Computed values

Crystal; Symmetry; Theory; Mean density of states in a window of roughly ±0.4 eV centred on EF [states/eV per atom]; Spin polarization around the Fermi energy [%]
Hf1 Nb1 O8 Ti1 V1; Pmmm; DFT-PBEsol; 0.386; 69.89